Calculated properties

an optimally tuned hybrid (PBE-based) gives W2K2O7 (#64) a SR exact-exchange weight from optimal tuning of 28.6 % and a position variance ⟨r²⟩ − ⟨r⟩² of the tuning Wannier function of 1.05 Å².
r2SCAN gives K2LaSb3O10 (I41/amd) a K_0 of 134 GPa.
r2SCAN gives a (010)-oriented GeSiB5 surface (#8) an ionization potential (IP) of 4.88 eV.
r2SCAN predicts that RhNi6Zr2 (#12) has an atomic volume of 13.2 Å^3/atom.
r2SCAN gives Zr3Th3CN5 (#8) a shear modulus of elasticity of 118 GPa and a tensile modulus of 297 GPa.
r2SCAN predicts that a (111)-oriented SnGaCo surface (#216) (NM calculation) has a surface energy per unit area of 1.09 J/m².
r2SCAN predicts that the (001) surface of MgGa2O4 (P4122) has a surface energy per unit area of 1.38 J/m².
r²SCAN+rVV10 predicts that Sc24K13S40 (#156) has a calculated density of 2.76 g/cm3, an atomisation energy per atom of 5.15 eV atom⁻¹ and a DOS at E_F of 0.182 per eV per atom.
HSE06 gives In2BiSbS6 (#31) a calculated smallest valence-to-conduction band separation at the same k-point of 2.24 eV and a calculated E_g (with SOC) of 1.93 eV.
r2SCAN gives Mo2ScAs2S2 (#194) (NM calculation) an E_form of -0.80 eV atom⁻¹.
r2SCAN predicts that ZrAs2 (#129) has a calculated band gap E_g of 0.00 eV.
HSE06 gives CaBiO5P (#14) a calculated smallest valence-to-conduction band separation at the same k-point of 5.39 eV and a calculated E_g (with SOC) of 4.87 eV.
r²SCAN+rVV10 gives V2SnI6 (#160) an E_form of -0.72 eV atom⁻¹.
r2SCAN gives a (120)-oriented Ga12Mn5 surface (#38) a surface energy per unit area of 0.91 J/m².
HSE06 predicts that AgHg2GaSe4 (I-4) has an E_form of -0.44 eV atom⁻¹.
r²SCAN+rVV10 gives Li8Zn4GaGe2VS16 (#111) a calculated density of 2.92 g/cm3, an E_compound − E_competing phases of 29 meV/atom and an atomisation energy per atom of 3.72 eV atom⁻¹.
PBEsol gives the (133) surface of Sc6Hf2Zr (Amm2) a surface energy per unit area of 1.52 J/m².
r²SCAN+rVV10 gives Cs2Ba4Ag2Au21 (C2/m) a particle elongation (Gibbs–Wulff construction) of 1.04, a degree of flatness of the equilibrium particle shape of 4.42, a percentage of total facet area from the dominant form in the equilibrium morphology of 70 %, an average surface energy of the equilibrium crystal shape of 0.36 J/m², a nanoparticle formation energy (size 5 nm) of -0.290 eV atom⁻¹ and an ECS sphericity of 0.64.
r²SCAN+rVV10 gives RbLiIn2F6 (R3m) an E_form of -2.77 eV atom⁻¹.
PBEsol gives AgPtW (#129) a shear modulus of elasticity of 79 GPa and a tensile modulus of 212 GPa.
r2SCAN predicts that Nb2MgO4 (#6) has an E_form of -2.73 eV atom⁻¹.
r2SCAN predicts that ZrInAgSe2S2 (#74) has an atomic volume of 24.2 Å^3/atom.
HSE06 predicts that VNbO4 (#60) has a total magnetic moment per atom of 0.17 Bohr magnetons per atom.
PBEsol gives AlNi2Mg3La3 (#189) a K_0 of 57 GPa.